[RPBE on r²SCAN geometries] cubic W (Pm-3n), Rh dissolved (remark: the same calculation in r2SCAN missed its lab check on differences between solutes): equilibrium E_a for diffusion via vacancies, from the ground-state site = 6.33 eV
[r²SCAN] hexagonal Hf (P63/mmc), Si dissolved (remark: this method missed its lab check on differences between solutes): equilibrium E_a for diffusion via vacancies, from the ground-state site = 3.43 eV